First-principles data

According to r2SCAN, a (02-21)-oriented surface of RhCaSr3O6 in R-3c (top layer O (out of SrCaO2), then O and Sr) has a WF of 3.72 eV.

According to HSE06, a (101)-oriented surface of Ruddlesden–Popper Ti2Sr3O7 in I4/mmm (top layer a half layer of Sr, then O, Sr and O, from the bulk band edges) has an electron affinity of 1.54 eV.

According to r2SCAN, a (11-1)-oriented surface of alpha-SrGeO3 (top layer O, then GeO, O and 2 Sr, from the bulk band edges) has an ionization potential (IP) of 7.16 eV.

At the HSE06 level, a random alloy of YV0.5Ti0.5O3 in Pnma shows a theoretical Eg of 1.05 eV.

According to r2SCAN with HSE06 band edges, K on Ba's site in Ba2CaUO6 in C2/m (in the growth that favours it most) (remark: further charges may be stable) has a ΔHf (EF = E_VBM + Eg/2) of 0.02 eV.

At the r2SCAN+rVV10 with HSE06 band edges level, the H_i defect in Ga4HgSb4Te in R3m (at the defect's most favorable μ limit) shows a ΔHf (EF = E_VBM + Eg/2) of 1.77 eV.

According to HSE06, N on O's site in cubic Y2O3 in Ia-3 has a (+3/+2) thermodynamic transition level above the valence band edge of 1.11 eV, a (+3/+2) thermodynamic transition level below the conduction band edge of 4.54 eV, a (0/-1) thermodynamic transition level above the valence band edge of 2.44 eV and a (0/-1) thermodynamic transition level below the conduction band edge of 3.21 eV.

According to r2SCAN, a random alloy of Ca3Ge0.095Sn0.905O in Pm-3m has a volume per atom of 22.2 Å3/atom.

At the HSE06 level, the (001) surface of AlPS4 in P-42c (ending in 2 S over AlP, from the bulk band edges) shows an ionization potential (IP) of 6.87 eV.

At the r2SCAN level, a nearest-neighbor B_Si–V_Ge pair in zinc blende Si0.5Ge0.5 in F-43m (long-range-ordered alloy) (remark: B_Si–v_Ge(+1) can rearrange into a lower defect; B_Si–v_Ge(0) can rearrange into a lower defect; at or just beyond a band edge in HSE06) shows a (+1/0) thermodynamic transition level above the valence band edge of -0.05 eV.

At the r2SCAN level, a (100)-oriented surface of SnB4S7 in Pmn21 (top layer BS2, then S, from the bulk band edges) shows an electron affinity of 3.40 eV.

According to r2SCAN, a (010)-oriented surface of La5Ge2C2 in Pbam (top layer La, then Ge) has a mean in-plane tensile surface stress of 0.2 N/m.

At the PBE0 level, Ga on Al's site next to Si on Al's site in α-Al2O3 in R-3c (remark: some electrons of Ga_Al–Si_Al(-3) may be the host's own) shows a (-1/-3) thermodynamic transition level above the valence band edge of 7.74 eV.

According to r2SCAN+rVV10 with HSE06 band edges, the Sb_Sn defect in SnPO3F in P21/c (at the defect's most favorable μ limit) (remark: further charges may be stable) has a ΔHf (EF = E_VBM + Eg/2) of 1.04 eV.

At the r2SCAN level, a (001)-oriented surface of SnIn2PdBa in I4mm (top layer a half layer of Ba, then Sn and, on the other side, top layer a half layer of Ba, then Pd) shows an average surface energy of 0.87 J/m^2 and an average isotropic surface stress (positive = tensile) of 0.2 N/m.

According to r2SCAN, a (10-1)-oriented surface of FeGe2 in C2/m (top layer Ge, then Ge and Fe) has a Δz of surface Ge (positive away from the slab center) of -0.08 angstrom.

At the r2SCAN with HSE06 band edges level, the F_O defect in TaYBa2O6 in I4/m (8h site at (0.24, 0.29, 0), under the most favorable growth conditions for the defect) (remark: further charges may be stable) shows a ΔHf (EF = E_VBM + Eg/2) of -0.86 eV.

At the r2SCAN level, the (0001) surface of YPtAs in P63/mmc (ending in half a plane of Y over Pt) shows a mean in-plane tensile surface stress of -0.5 N/m.

According to r2SCAN, a (011)-oriented surface of Ce3Li4Ge4 in Immm (top layer LiCe, then Ge) has a Δz of surface Li (positive away from the slab center) of 0.10 angstrom and a Δz of surface Ce (positive away from the slab center) of -0.18 angstrom.

According to r2SCAN on a learned potential's paths, bismuth vacancy migration in tetragonal scheelite VBiO4 in I41/a (ion charge: 3, path: the easiest that leads in all three directions) has an activation energy for migration in all three dimensions of 2.67 eV.

According to r2SCAN+rVV10, a (001)-oriented surface of CdAg2SiTe4 in I-42m (top layer a half layer of Ag, then 2 Te) has a surface formation energy of 0.34 J/m^2.

At the r2SCAN level, a (110)-oriented surface of double perovskite NbDyBa2O6 (top layer 2 O, then Ba2DyNbO2) (remark: 4f levels left out) shows an energy of occupied surface states above the valence band maximum of 0.41 eV, a lowest empty surface level below the bottom of the conduction band of 0.17 eV and a mean in-plane tensile surface stress of -0.1 N/m.

At the HSE06 level, Cu2GeF8 in C2/m shows a theoretical electronic band gap of a single layer of 5.11 eV.

According to r2SCAN with HSE06 band edges, the Co_i defect in CoYO3 in Pnma (remark: further charges may be stable) has a (+3/+2) thermodynamic transition level above the valence band edge of 0.33 eV, a (+3/+2) thermodynamic transition level below the conduction band edge of 2.84 eV, a (+2/+1) thermodynamic transition level above the valence band edge of 2.19 eV and a (+2/+1) thermodynamic transition level below the conduction band edge of 0.98 eV.

At the r2SCAN+U level, a (102)-oriented surface of MnFeB2O6 in P-1 (top layer O, then O and MnFeB2O2) shows a magnetization integrated within the sphere around each topmost Mn atom of 3.29 μ_B and a magnetization integrated within the sphere around each topmost Fe atom of 3.89 μ_B.

According to DD-RSH-CAM, the Mo_Zr defect in polar orthorhombic ZrO2 (remark: further charges may be stable) has a (-1/-2) thermodynamic transition level above the valence band edge of 5.88 eV, a (-1/-2) thermodynamic transition level below the conduction band edge of 0.56 eV, a (-2/-4) thermodynamic transition level above the valence band edge of 5.99 eV and a (-2/-4) thermodynamic transition level below the conduction band edge of 0.46 eV.

At the r2SCAN level, the (101) surface of Fe2AuAl3 in P4/mmm (ending in Al over AuAl and, on the other side, ending in Fe over Fe) shows an average surface energy of 1.63 J/m^2 and an average isotropic surface stress (positive = tensile) of 2.5 N/m.

According to DD-RSH-CAM, the Mg_La defect in scheelite-type LaAsO4 (remark: further charges may be stable) has a (+1/-1) thermodynamic transition level above the valence band edge of 2.30 eV and a (+1/-1) thermodynamic transition level below the conduction band edge of 5.73 eV.

At the r2SCAN with HSE06 band edges level, N on O's site in Pr2(HPO3)3·H2O in P21/c (site 4e at 0.34 0.12 0.8) (remark: 4f levels left out) shows a (+1/0) thermodynamic transition level above the valence band edge of 2.20 eV, a (+1/0) thermodynamic transition level below the conduction band edge of 5.23 eV, a (0/-1) thermodynamic transition level above the valence band edge of 3.32 eV and a (0/-1) thermodynamic transition level below the conduction band edge of 4.10 eV.

At the HSE06 level, the Cl_O defect in β-TaLi3O4 (Wyckoff site 8f, x = 0.06, y = 0.14, z = 0.62) (remark: further charges may be stable) shows a (+1/-1) thermodynamic transition level above the valence band edge of 4.89 eV and a (+1/-1) thermodynamic transition level below the conduction band edge of 1.32 eV.

At the DD-RSH-CAM level, the Al_Ca defect in Al2Ca3As4 in C2/c (atomic position 4e: 0, 0.1, 0.25) shows a (+1/0) thermodynamic transition level above the valence band edge of 0.99 eV, a (+1/0) thermodynamic transition level below the conduction band edge of 0.87 eV, a (0/-1) thermodynamic transition level above the valence band edge of 1.21 eV and a (0/-1) thermodynamic transition level below the conduction band edge of 0.65 eV.

At the r2SCAN level, a random alloy of Cd0.364Zn0.636S in F-43m shows a ΔH_mix of 15.9 meV atom⁻¹, a regular-solution interaction parameter of 0.138 eV per shared site, a density of 4.42 g cm⁻³ and a V/V_Vegard − 1 of -0.2 %.